formula & symmetry & method & result \\
\hline
modified-fluorite ruthenia & - & r²SCAN & abs(CQ) for O 2.36 MHz; max. NQR freq. (O) 0.709 MHz \\
K2CdTe2 & Ibam & r2SCAN+rVV10 & tellurium electric field gradient (Vzz) -23.5 ×10²¹ V/m²; η of the EFG at Te 0.17 \\
SrYAuS3 & P2_1/m & r2SCAN + SOC & valence-band spin splitting Δv 0.00 meV; spin-splitting coefficient αVB 0.00 eV Å; energy separation of the spin-split conduction bands 0.00 meV; CB spin-splitting coefficient α 0.00 eV Å \\
ZrNbBi & I4/mmm & r²SCAN & Nb–Nb nearest-neighbor distance 3.00 Å; Zr–Bi nearest-neighbor distance 3.00 Å \\
TiPN3 & Amm2 & r²SCAN & Bader volume averaged over Ti sites 8.1 Å³; Bader volume averaged over P sites 3.7 Å³; Bader volume averaged over N sites 16.6 Å³ \\
BaPt6Si4 & P1 & r²SCAN & interband imaginary permittivity ε″ at 0.5 eV 70; interband imaginary permittivity ε″ at 0.75 eV 51; interband imaginary permittivity ε″ at 1 eV 35; interband imaginary permittivity ε″ at 1.25 eV 29; interband imaginary permittivity ε″ at 1.5 eV 23; interband imaginary permittivity ε″ at 2 eV 16 \\
K2TiF6 & P63mc & r²SCAN & C11 48.7 GPa; C12 18.2 GPa; C13 17.9 GPa; C33 42.6 GPa; C44 14.0 GPa \\
CsYGe2Cl8 & P-1 & r2SCAN+rVV10 & density-of-states mass of conduction electrons 1.9 m0; conduction band effective density of states Nc at room temperature 6.6e+19 cm⁻³; energy distance from the lowest conduction band to the next 0.37 eV; hole mass 3.6 m0; density of states effective mass of holes 5.5 m0; effective density of states in the valence band at room temperature 3.2e+20 cm⁻³ \\